Simulation summary

* TbPtC2 in Amm2, -2% uniaxial strain along [100]: PBEsol longest C–X distance (X = first-shell neighbor) 1.375 Å, ⟨ε_⊥⟩ 0.215 %
* Nb8Sn3AuC4 in Imm2, at 3 GPa: r2SCAN longest C–X distance (X = first-shell neighbor) 2.201 Å, relative change in volume ΔV/V_0 -1.633 %
* C3H6N2S in P21/c, no. 14, under an applied pressure of 1 GPa: r2SCAN+D3(BJ) longest C–X distance (X = first-shell neighbor) 1.343 Å
* C7H11NO5 in P-1, no. 2, uniaxial strain ∥ [010]: +1%: r2SCAN+D3(BJ) longest C–X distance (X = first-shell neighbor) 1.400 Å, ⟨ε_⊥⟩ -0.260 %
* Y2FeC2 in C2/m, +3% biaxial strain in the (001) plane: PBEsol longest C–X distance (X = first-shell neighbor) 1.870 Å, strain along the (001) plane normal -1.790 %
* C6H10S2 in P21/c, +0.75% biaxial strain in the (001) plane: HSE06+D3 longest C–X distance (X = first-shell neighbor) 1.095 Å
* C4H6Cl10Ge4 in P-1: HSE06+D3 longest C–X distance (X = first-shell neighbor) 1.097 Å
* Nb6HfC2N5 in Imm2, no. 44, under an applied pressure of 4 GPa: r2SCAN longest C–X distance (X = first-shell neighbor) 2.228 Å, relative change in volume ΔV/V_0 -1.308 %
* C6H14N2 in P21/c, +1.5% biaxial strain in the (001) plane: HSE06+D3 longest C–X distance (X = first-shell neighbor) 1.105 Å
* C14H12Cl6Si2 in P-1, no. 2: HSE06+D3 longest C–X distance (X = first-shell neighbor) 1.512 Å
* carbon dioxide in Pbcn, no. 60, under an applied pressure of 8 GPa: HSE06+D3 longest C–X distance (X = first-shell neighbor) 1.158 Å, relative change in volume ΔV/V_0 -30.78 %
* C10H8Cl2CuI2N2 in P-1, no. 2, uniaxial strain ∥ [100]: +1%: r2SCAN+D3(BJ) longest C–X distance (X = first-shell neighbor) 1.388 Å, ⟨ε_⊥⟩ -0.208 %
* C8H26Al2N4 in P-1, no. 2, biaxially strained by -1% in the (001) plane: HSE06+D3 longest C–X distance (X = first-shell neighbor) 1.102 Å
* C2N2O6S2 in C2/c, no. 15, under an applied pressure of 4.5 GPa: r2SCAN+D3(BJ) longest C–X distance (X = first-shell neighbor) 1.294 Å, relative change in volume ΔV/V_0 -15.35 %
* C16H15 in P-1: r2SCAN+D3(BJ) longest C–X distance (X = first-shell neighbor) 1.499 Å
* C20H14S2 in P21/c, no. 14, under an applied pressure of 4 GPa: HSE06+D3 longest C–X distance (X = first-shell neighbor) 1.475 Å, relative change in volume ΔV/V_0 -17.42 %
* C16H2Br2F10N4 in P-1, no. 2, under an applied pressure of 4 GPa: HSE06+D3 longest C–X distance (X = first-shell neighbor) 1.540 Å, relative change in volume ΔV/V_0 -17.07 %
* C4H5F3O3 in P-1, no. 2, under an applied pressure of 3 GPa: HSE06+D3 longest C–X distance (X = first-shell neighbor) 1.531 Å, relative change in volume ΔV/V_0 -12.86 %
* molybdenum chromium carbide Mo2Cr2C3 in C2/m, no. 12, uniaxial strain ∥ [010]: +0.75%: r2SCAN longest C–X distance (X = first-shell neighbor) 2.188 Å, ⟨ε_⊥⟩ -0.200 %
* NbHf3CN2 in Imm2, no. 44, uniaxial strain ∥ [001]: +1%: r2SCAN longest C–X distance (X = first-shell neighbor) 2.310 Å, ⟨ε_⊥⟩ -0.221 %
* C14H16Cl2N2O6 in P-1, no. 2, biaxially strained by -1.2% in the (100) plane: r2SCAN+D3(BJ) longest C–X distance (X = first-shell neighbor) 1.516 Å
* C22H18O2 in P-1, no. 2: rVV10 longest C–X distance (X = first-shell neighbor) 1.522 Å
* C9H6FeO8 in P-1, no. 2, under an applied pressure of 0.5 GPa: r2SCAN+D3(BJ) longest C–X distance (X = first-shell neighbor) 1.344 Å, relative change in volume ΔV/V_0 -4.035 %
* C5H5Br5 in P21/c, no. 14, under an applied pressure of 8 GPa: r2SCAN+D3(BJ) longest C–X distance (X = first-shell neighbor) 1.087 Å, relative change in volume ΔV/V_0 -23.35 %
* C14H18Br2At2N2 in P-1: r2SCAN longest C–X distance (X = first-shell neighbor) 1.490 Å
* C8H6N2S6 in P21/c, at 1 GPa: HSE06+D3 longest C–X distance (X = first-shell neighbor) 1.450 Å, relative change in volume ΔV/V_0 -8.307 %
* Ge2Si11C in Imm2, no. 44, biaxially strained by +1.6% in the (100) plane: r2SCAN longest C–X distance (X = first-shell neighbor) 2.153 Å, strain along the (100) plane normal -0.768 %
* C4H5F2NO2 in P21/c, no. 14, under an applied pressure of 3 GPa: r2SCAN+D3(BJ) longest C–X distance (X = first-shell neighbor) 1.501 Å, relative change in volume ΔV/V_0 -11.73 %
* alpha-carbon tetrafluoride in C2/c, no. 15, biaxially strained by +1% in the (001) plane: HSE06+D3 longest C–X distance (X = first-shell neighbor) 1.326 Å, strain along the (001) plane normal -0.627 %
* C2H4Sb4 in P21/c, no. 14, biaxially strained by -1% in the (010) plane: r2SCAN+D3(BJ) longest C–X distance (X = first-shell neighbor) 2.284 Å, strain along the (010) plane normal 0.711 %
* zirconium lead carbide Zr3PbC in Cmcm, no. 63, biaxially strained by +0.8% in the (010) plane: r2SCAN longest C–X distance (X = first-shell neighbor) 2.359 Å, strain along the (010) plane normal -1.118 %
* C20H14N2 in P-1, at 3 GPa: HSE06+D3 longest C–X distance (X = first-shell neighbor) 1.425 Å, relative change in volume ΔV/V_0 -12.96 %